Computed values

When a neutral silicon monovacancy (V_Si) (site 1 of 2) in ordered Sn₀.₆Si₀.₄ (Imma, No. 74) (30-atom supercell) is calculated with PBEsol (remark: doubtful: a label or description may not fit the structure that was computed), the density of states within about 0.4 eV of the Fermi level is 0.261 states/eV per atom. When a scandium-on-silver substitution (Sc_Ag) in AISe (R3̄m, No. 166) (doped with 14.3% scandium) is calculated with r2SCAN, the density of states within about 0.4 eV of the Fermi level is 0.154 states/eV per atom. When ordered W₀.₅Mo₀.₅Al₅ (P312, No. 149) is calculated with GAM, the density of states within about 0.4 eV of the Fermi level is 0.194 states/eV per atom. When an antimony-on-tin substitution (Sb_Sn) in Ag₄Sn₂Se₅ (C2/m, No. 12) (1 of 6 replaced) is calculated with r2SCAN, the density of states within about 0.4 eV of the Fermi level is 0.416 states/eV per atom. When neutral antisite platinum on the aluminum sublattice (Pt_Al) in CaPtAl (Pbcm, No. 57) (24-atom supercell) is calculated with r2SCAN, the density of states within about 0.4 eV of the Fermi level is 0.408 states/eV per atom. We ran r2SCAN+rVV10 on Y₂MnGa₃ (P6₃/mmc, No. 194) and found that its density of states within about 0.4 eV of the Fermi level is 0.546 states/eV per atom, its spin polarisation near the Fermi level is 7.67 % and its largest spin moment on one atom is 3.823 μB. We ran r2SCAN+SOC on a gallium-on-boron substitution (Ga_B) in V₅BGe₃ (P6₃/mcm, No. 193) (1 of 4 replaced) and found that its density of states within about 0.4 eV of the Fermi level is 0.705 states/eV per atom. When Y₈P₄Se₃ (C2/m, No. 12) is calculated with v2-sregTM, the density of states within about 0.4 eV of the Fermi level is 0.366 states/eV per atom. We ran r2SCAN on Mo₂Ru₂CN (Pm, No. 6) and found that its density of states within about 0.4 eV of the Fermi level is 0.577 states/eV per atom. When Zr₆C₅ (C2/m, No. 12) is calculated with LDA, the density of states within about 0.4 eV of the Fermi level is 0.300 states/eV per atom. When a potassium-on-lanthanum substitution (K_La) (9-fold site) in ordered La₄As₂.₅P₀.₅ (I4̄, No. 82) (1 of 16 replaced) is calculated with HISS, the density of states within about 0.4 eV of the Fermi level is 0.650 states/eV per atom. We ran LDA on Sr₂Pd₃Ge (R3̄m, No. 166) and found that its density of states within about 0.4 eV of the Fermi level is 0.436 states/eV per atom. We ran r2SCAN-L on Pd2InGa (P63/mmc) and found that its density of states within about 0.4 eV of the Fermi level is 0.300 states/eV per atom. When an antimony-on-silicon substitution (Sb_Si) (8-fold site) in CaNi₄Si₆ (I4̄2m, No. 121) (1 of 18 replaced) is calculated with r2SCAN, the density of states within about 0.4 eV of the Fermi level is 0.339 states/eV per atom. We ran PBEsol on a neutral iridium monovacancy (V_Ir) in Ba₃Ir₄In₄ (I4̄2m, No. 121) (33-atom supercell) and found that its density of states within about 0.4 eV of the Fermi level is 0.666 states/eV per atom. When NbWCo₆ (P6̄m2, No. 187) is calculated with HSE06, the density of states within about 0.4 eV of the Fermi level is 0.522 states/eV per atom.